Within harmonic transition-state theory on RPBE//rev-vdW-DF2, the reaction NH* → H* + N* on Si/Ti-terminated Ti5Si3(0001) (remark: its magnetic state may differ from rev-vdW-DF2's; the program warned about an electronic state) is found to have a log10 kf(200 °C) in s⁻¹ of 3.1, a log10 kf(300 °C) in s⁻¹ of 4.8, a log10 kf(400 °C) in s⁻¹ of 6.0 and a log10(k_rev/s⁻¹) at 300 °C, per site at unit coverages of -5.0.
C6H6* → cyclo[CCHCHCHCHCH]* + H* on the Ir(211) surface was studied in harmonic transition-state theory on RPBE//rev-vdW-DF2, where its log10 kf(200 °C) in s⁻¹ equals -1.7, its log10 kf(300 °C) in s⁻¹ equals 0.9, its log10 kf(400 °C) in s⁻¹ equals 2.8, its log10(k_rev/s⁻¹) at 300 °C, per site at unit coverages equals 3.7 and its common logarithm of the reaction probability per molecule striking the surface from the gas at 300 °C equals -7.2.
the reaction CCH2CH2C* → CCH2CHC* + H* on Ru(0001) was studied in harmonic transition-state theory on optB88-vdW//rev-vdW-DF2 (remark: the same calculation in rev-vdW-DF2 missed its lab check on barriers), where its log10 kf(200 °C) in s⁻¹ equals 7.7, its log10 kf(300 °C) in s⁻¹ equals 8.6, its log10 kf(400 °C) in s⁻¹ equals 9.3 and its log10(k_rev/s⁻¹) at 300 °C, per site at unit coverages equals 6.9.
the reaction Mo((CH3)3CN)2(N(CH3)2)2* → Mo((CH3)3CN)2(CH3NCH2)(N(CH3)2)* + H* on Mo(110) precovered with 4.6 O per nm² (1.75 nm² cell) was studied in harmonic transition-state theory on rev-vdW-DF2 (remark: this method missed its lab check on clean surfaces' barriers; may be too fast, as any rise to the separated fragments isn't counted), where its log10 kf(200 °C) in s⁻¹ equals 9.4, its log10 kf(300 °C) in s⁻¹ equals 10.0, its log10 kf(400 °C) in s⁻¹ equals 10.5 and its log10(reaction probability per collision from the gas) at 300 °C, site blocking by the layer ignored equals 0.0.
the reaction Ti(CH3)(NH3)Cp2* → Ti(CH3)(NH2)Cp2* + H* on N/Ti-terminated TiN(100) was studied in harmonic transition-state theory on RPBE//rev-vdW-DF2, where its log10 kf(200 °C) in s⁻¹ equals 4.3, its log10 kf(300 °C) in s⁻¹ equals 5.7, its log10 kf(400 °C) in s⁻¹ equals 6.7 and its log10(k_rev/s⁻¹) at 300 °C, per site at unit coverages equals 5.9.
the reaction NbBr2* + H* → NbBr* + HBr* on Si-terminated NbSi2(10-12) was studied in harmonic transition-state theory on r²SCAN+rVV10//rev-vdW-DF2 (remark: the same calculation in rev-vdW-DF2 missed its lab check on barriers; the surface itself rearranges), where its log10 of the forward rate constant in site⁻¹ s⁻¹ at 200 °C and unit coverages equals -5.4, its log10 of the forward rate constant in site⁻¹ s⁻¹ at 300 °C and unit coverages equals -1.9 and its log10 of the forward rate constant in site⁻¹ s⁻¹ at 400 °C and unit coverages equals 0.5.
Within harmonic transition-state theory on RPBE//rev-vdW-DF2, the reaction CH3CH2OH* + F* → CH3CH2O* + HF* on the W(110) surface (remark: a lower minimum lies just before the saddle) is found to have a log10 of the forward rate constant in site⁻¹ s⁻¹ at 200 °C and unit coverages of 8.9, a log10 of the forward rate constant in site⁻¹ s⁻¹ at 300 °C and unit coverages of 9.6 and a log10 of the forward rate constant in site⁻¹ s⁻¹ at 400 °C and unit coverages of 10.1.
the reaction Mo(PF3)2* → Mo(PF3)* + PF3* on Si-terminated hexagonal MoSi2(10-11) was studied in harmonic transition-state theory on r²SCAN+rVV10//rev-vdW-DF2 (remark: the same calculation in rev-vdW-DF2 missed its lab check on barriers; only an estimate, as no saddle converged), where its log10 kf(200 °C) in s⁻¹ equals -2.8, its log10 kf(300 °C) in s⁻¹ equals 0.1, its log10 kf(400 °C) in s⁻¹ equals 2.1 and its log10(k_rev/s⁻¹) at 300 °C, per site at unit coverages equals 4.2.
the loss of one H atom from adsorbed CH3OH to the Al/Sc-terminated Al3Sc(111) surface, leaving CH2OH* and H* was studied in harmonic transition-state theory on optB88-vdW//rev-vdW-DF2 (remark: the same calculation in rev-vdW-DF2 missed its lab check on barriers), where its log10 kf(200 °C) in s⁻¹ equals -2.3, its log10 kf(300 °C) in s⁻¹ equals 0.2, its log10 kf(400 °C) in s⁻¹ equals 2.0, its log10(k_rev/s⁻¹) at 300 °C, per site at unit coverages equals 1.4 and its common logarithm of the reaction probability per molecule striking the surface from the gas at 300 °C equals -7.8.
Within harmonic transition-state theory on r²SCAN+rVV10//rev-vdW-DF2, the reaction Cu(dmap)* → Cu(CH3N(CH3)CH2CH(CH2)O)* + H* on Al-terminated θ-CuAl2(001) (dmap: 1-dimethylamino-2-propoxide) (remark: the same calculation in rev-vdW-DF2 missed its lab check on barriers) is found to have a log10 kf(200 °C) in s⁻¹ of -2.5, a log10 kf(300 °C) in s⁻¹ of 0.2, a log10 kf(400 °C) in s⁻¹ of 2.1 and a log10(k_rev/s⁻¹) at 300 °C, per site at unit coverages of 2.0.
Within harmonic transition-state theory on rev-vdW-DF2, TiHF3* dissociation to TiF3* + H* on the (110) face of the γ phase of TiAl, Al-terminated (remark: this method missed its lab check on barriers; the saddle is mainly another motion than the bond's breaking) is found to have a log10 kf(200 °C) in s⁻¹ of 8.2, a log10 kf(300 °C) in s⁻¹ of 9.1, a log10 kf(400 °C) in s⁻¹ of 9.8 and a log10(k_rev/s⁻¹) at 300 °C, per site at unit coverages of 9.3.
Within harmonic transition-state theory on r²SCAN+rVV10//rev-vdW-DF2, scission of surface-bound CF3C(O)2CHC(CF3)O into surface-bound CHC(CF3)O and CF3C(O)O on Rh(111) (remark: the same calculation in rev-vdW-DF2 missed its lab check on barriers; the slab's lower magnetic state isn't used) is found to have a log10 kf(200 °C) in s⁻¹ of 8.3, a log10 kf(300 °C) in s⁻¹ of 9.2, a log10 kf(400 °C) in s⁻¹ of 9.8 and a log10(k_rev/s⁻¹) at 300 °C, per site at unit coverages of -0.7.
Within harmonic transition-state theory on optB88-vdW//rev-vdW-DF2, the dissociation of adsorbed SiF2CH3 into adsorbed CH3 and SiF2 on the Si-terminated TaSi2(10-12) surface (remark: the same calculation in rev-vdW-DF2 missed its lab check on barriers) is found to have a log10 kf(200 °C) in s⁻¹ of 4.1, a log10 kf(300 °C) in s⁻¹ of 5.5, a log10 kf(400 °C) in s⁻¹ of 6.5 and a log10(k_rev/s⁻¹) at 300 °C, per site at unit coverages of 7.7.
the reaction Pt(CH3)3(Cp)* → Pt(CH3)2(Cp)* + CH3* on Si-terminated PtSi(011) (axes b < a < c) was studied in harmonic transition-state theory on RPBE//rev-vdW-DF2 (remark: the reactant is unbound in this method, so this means little), where its log10 kf(200 °C) in s⁻¹ equals 7.0, its log10 kf(300 °C) in s⁻¹ equals 7.9 and its log10 kf(400 °C) in s⁻¹ equals 8.6.
the surface reaction Ir(CH2CHCH2)(CO)3_ads → Ir(CH2CHCH2)(CO)2_ads + CO_ads at the Al/Ir-terminated (110) surface of IrAl was studied in harmonic transition-state theory on RPBE//rev-vdW-DF2, where its log10 kf(200 °C) in s⁻¹ equals 8.0, its log10 kf(300 °C) in s⁻¹ equals 8.9, its log10 kf(400 °C) in s⁻¹ equals 9.4, its log10(k_rev/s⁻¹) at 300 °C, per site at unit coverages equals -2.3 and its common logarithm of the reaction probability per molecule striking the surface from the gas at 300 °C equals 0.0.
Within harmonic transition-state theory on r²SCAN+rVV10//rev-vdW-DF2, the reaction Al(C2H5)* + H* → Al* + C2H6* on Al-terminated Al3Ti(110) (remark: the same calculation in rev-vdW-DF2 missed its lab check on barriers) is found to have a log10 of the forward rate constant in site⁻¹ s⁻¹ at 200 °C and unit coverages of -5.7, a log10 of the forward rate constant in site⁻¹ s⁻¹ at 300 °C and unit coverages of -2.4, a log10 of the forward rate constant in site⁻¹ s⁻¹ at 400 °C and unit coverages of -0.1 and a log10(k_rev/s⁻¹) at 300 °C, per site at unit coverages of -2.7.